| Formula | Symmetry | Theory | Remark | Enthalpy of formation [eV/atom] |
|---|---|---|---|---|
| NaBe₄Bi₃ | R-3m | SevenNet-l3i5 (machine-learned potential) | doubtful: it relaxed to a cell whose proportions differ from the given one's by over 8% | 0.41 |
| Y₂ScRu₉ | R-3m | DFT (PBEsol) | - | -0.04 |
| GaBiO₂ | C2/m | BEEF-vdW | doubtful: it includes the strain energy of another functional's geometry | -1.27 |
| Hf₃MoC₃N | Amm2 | LAK | doubtful: it includes the strain energy of another functional's geometry | -1.00 |